DFT results

Compound	Space group	System	Theory	Theoretical band gap E_g [eV]	experimental value
BiRuO3	R3c	-0.75% uniaxial strain along [0001]	r²SCAN+rVV10	0.00	-
HfTi4N5	I4/m	-	GGA-PBE	0.00	-
Pb2BiTaO6	R-3	-	HSE06@PBE	2.94	-
ZrS2	P-3m1	-0.75% biaxial strain in the (0001) plane	PBE+D3(BJ)	0.61	ZrS2 (P-3m1): band gap 1.68 eV (n-type)
Ba8P4OH2	I4/mmm	-	PBE+D3(BJ)	0.58	-
FeCoO4	-	freestanding sheet, isotropic in-plane strain of +3%	PBE+U	0.00	-
wurtzite AlAs	-	ε_biax = +3% in the (0001) plane	GW (G₀W₀@LDA)	1.58	unstrained AlAs (cubic, F-43m): band gap 2.16 eV (indirect)
Ge2InScTe5	P3m1	-	GGA-PBE	0.00	-
YLuTa2O8	P2	under biaxial strain of +2.4% in the (010) plane, other dimensions fixed	SCAN	4.46	-
Ba2SrZr3O9	Amm2	lattice fixed to that of Ba2SrTi3O9	GGA-PBE	3.28	-
Na2CO3	C2/m	+1.2% biaxial strain in the (100) plane	HSE06@PBE	5.59	-
cubic BaTiO3	Pm-3m	-1.5% biaxial strain in the (110) plane	HSE	3.00	unstrained BaTiO3 (Pm-3m): band gap 3.41 eV (thermal gap from high-temperature equilibrium conductivity (above 600 C), conductivity minimum vs PO2)
SnMgSe2	P4mm	-	GGA-PBEsol	0.18	-
cubic perovskite SrSnO3	-	at 7.5 GPa	r²SCAN	2.38	SrSnO3 (Pnma): optical gap 3.88 eV (298 K, direct allowed, undoped sample, UV-visible absorption)
ordered Ga0.5Al0.5N	R-3m	-	GW (G₀W₀@PBE)	3.66	-
AlB3N4	Imm2	-	DFT-LDA	2.30	-
MgCdZn2S4	P3m1	ε_biax = +1.5% in the (0001) plane	r²SCAN	2.18	-
SnGe2Se3	Cm	+4.5% shear deformation between [001] and [010]	HSEsol	0.32	-
ScNbSi2	Amm2	lattice fixed to that of ScNbGe2	GGA-PBEsol	0.00	-
PbSn5O6	P4mm	+3% biaxial strain in the (001) plane	PBE0@PBE	1.76	-
In4N3Cl3	-	freestanding sheet	GLLB-SC	2.06	-
Ag6BiSbSe6	R3	-	GGA-PBE	0.71	-
AlTaO4	C2/c	-	DFT-LDA	3.19	-
Lu2CH2	I-4m2	-	DFT-LDA	0.52	-